rock salt MgSe (space group Fm-3m, cubic), under 1.5 GPa pressure by PBEsol -> ν (Hill average) 0.229, polycrystalline longitudinal elastic wave velocity v_l 5.561 km s⁻¹, isotropic aggregate V_S 3.299 km s⁻¹, θ_D from elastic constants 402.1 K
antifluorite Li2Te (space group Fm-3m, cubic), under 1.5 GPa pressure by PBEsol -> theoretical band-gap energy 2.2 eV
trigonal ZrSiC2 (space group P3m1, trigonal), +1.2% uniaxial deformation along [11-20] by r2SCAN -> theoretical smallest direct gap 1.213 eV
tetragonal Ti3HfCN3 (space group P4mm, tetragonal) by r2SCAN -> volume per atom 10 A^3/atom
hexagonal close-packed Tc by PET-OMAD-S (machine-learned potential) -> bulk elastic modulus 276 GPa [experimental value: bulk modulus = 281 GPa]
hexagonal WTiC2 (space group P-6m2, hexagonal) by SevenNet-0 (machine-learned potential) -> formation enthalpy -0.3 eV/atom
B2 W0.5Mo0.5 by AM05 -> near-Fermi-level density of states (DOS, window half-width ≈ 0.2 eV) 0.537 states/eV per atom
hexagonal NbTaRuC (space group P-6m2, hexagonal) by PBEsol -> near-Fermi-level density of states (DOS, window half-width ≈ 0.2 eV) 0.591 states/eV per atom, G_H 98.59 GPa, aggregate Young's modulus Y (VRH) 263.5 GPa, stiffness matrix element C11 423.8 GPa, stiffness matrix element C12 194.2 GPa, stiffness matrix element C13 172.0 GPa
TiTa2 (space group Cmcm) by PET-OMAD-S (machine-learned potential) -> volume per atom 17 A^3/atom
monoclinic B2NP (space group Cm, monoclinic), -1.5% uniaxial deformation along [010] by GFN1-xTB (tight binding) -> energy relative to the unstrained structure 3.344 meV per atom, uniaxial tensile stress (negative in compression) -7.541 GPa
L12 ScPt3 (space group Pm-3m, cubic) by WC -> near-Fermi-level density of states (DOS, window half-width ≈ 0.2 eV) 0.659 states/eV per atom, mean carrier speed at the Fermi energy 3.995 10⁵ m/s
HfPd2Ga (space group Fm-3m) by PBEsol -> near-Fermi-level density of states (DOS, window half-width ≈ 0.2 eV) 0.570 states/eV per atom, mean carrier speed at the Fermi energy 4.472 10⁵ m/s